| crystal | system | functional | remark | solution energy (taking up monoclinic ZrO2 and giving off monoclinic HfO2) [eV per Zr] |
|---|---|---|---|---|
| a free-standing (001) film of 6 cation layers cut from polar orthorhombic (Pca21) HfO2 | polar axis c, 1×2 cell, with 2 × (OH⁻ added on the positive face and H⁺ added on the negative face), doped with 1 Zr for Hf per 52 Å² cell, dopants in the middle layers | one-shot HSE06 on r²SCAN+rVV10 orbitals and geometries | not checked against measurements | -0.018 |